formula	symmetry	system	functional	remark	result
layered hexagonal AlN co-doped with 4.17 cat% Li and 8.33 cat% Hf, held flat	-	fully relaxed Al42Hf4Li2N48 supercell, one special quasi-random structure	LDA	not checked against measurements	a-axis lattice constant 3.324 angstrom; cell length c 4.149 angstrom
clean monoclinic ZrO2(-111) slab	-	surface O atom (bonded to 2 Zr, and to Mg of the adsorbate; level with the adsorbate-free surface's top heavy atom) beside intact adsorbed MgCp2, θ = 0.75 nm⁻²	HSE06 ΔSCF on r2SCAN+rVV10 geometries	its lab check passed, but had no case like this; partly dissociated, with a bond stretched by over 18%	EB(O 1s) (adsorbate-free surface E_vac = 0, calibrated to one experimental line) 534.66 eV; O 1s core-level shift with respect to the substrate line -0.52 eV
amorphous SiO2 with 4.1 OH per nm²	-	etch step (*O)3SiF + HF(g) + HF(g) → (*O)2SiF2 + *OH + HF(g) (HF breaking the Si-O back bond, with a second HF as the proton's relay), at a site where one Si atom starts bonded to F at 1.59, O at 1.60, O at 1.62, O at 1.63 Å, 1.45 nm² cell	rev-vdW-DF2//r2SCAN+rVV10	not checked against measurements; a better way to the gas may need less; one patch of a glass that a learned potential made; one site of one small amorphous model; the reference surface relaxed to a lower form; the surface is metastable, as it has a lower form	ΔE_des of the gaseous product 0.43 eV
amorphous In-Ga-Zn-O (In:Ga:Zn = 1:3:6)	-	O atom (bonded to 1 In, 1 Ga and 1 Zn; 3.34 Å from the defect) at an O vacancy with one H 4.0 Å away (charge -1; as H on metal; the missing O was bonded to 2 Ga and 2 Zn; the metals nearest to the vacant site are Ga at 1.3 Å, Zn at 1.8 Å, Zn at 2.0 Å, Zn at 3.1 Å and Ga at 3.6 Å)	LAK on r2SCAN geometries	such values missed their lab check; a learned potential made the glass; metals trap two of the electrons, and in HSE06 such forms are almost never as stable as charge +1; includes a lasting rearrangement of the glass	C_Q(¹⁷O) 4.44 MHz
gaseous CF3CH=CF2	-	name: 1,1,3,3,3-pentafluoropropene	binary-encounter-Bethe (BEB) theory on G0W0 levels//ωB97X-D3(BJ)	not checked against measurements	Maxwellian electron-impact ionization rate coefficient at Te = 2 eV 5.1e-17 m³/s; Maxwellian electron-impact ionization rate coefficient at Te = 3 eV 6.1e-16 m³/s; Maxwellian electron-impact ionization rate coefficient at Te = 5 eV 5.9e-15 m³/s; Maxwellian electron-impact ionization rate coefficient at Te = 10 eV 4.5e-14 m³/s
rutile germanium dioxide	P42/mnm	defect pair of a Ge monovacancy and a Si substitutional on Ge, charge -3, spin 1/2, about C1 symmetry, nucleus: O with 1 Si at 1.80 Å and 1 Ge at 1.93 Å, with the most spin	r2SCAN on HSE06 geometries	in a test radical the isotropic part was over 25% off the all-electron value	a_iso(¹⁷O) -104 MHz; A_dip(¹⁷O) (A∥ = A_iso + 2A_dip) -121 MHz
β-gallium oxide	-	Rh substitutional on Ga, charge +2, spin 1, on the Ga site with 6 O at a mean 2.00 Å, about Cs symmetry	r2SCAN on HSE06 geometries	-	total gallium spin population 0.00 electrons; total oxygen spin population 1.00 electrons; total rhodium spin population 0.99 electrons
cubic ZnS (F-43m) containing 1.6×10²¹ cm⁻³ substitutional Al on Zn sites (6.25% site fraction)	-	periodically doped with neutral impurities, r2SCAN cell parameters from before doping, excluding SOC	r2SCAN	not checked against measurements	rms electron–defect scattering matrix element of the dopant multiplied by supercell volume Ω, for q = 1.17 Å⁻¹ at 1.21 eV from the conduction band edge 2 eV Å³